| compound | space group | theory | remark | mixing energy relative to CsAlH2 and CsGaH2 in the Cmcm structure [meV atom⁻¹] |
|---|---|---|---|---|
| GaAlCs2H4 | Pm | optB88-vdW | doubtful: it includes the strain energy of another functional's geometry | -6.049 |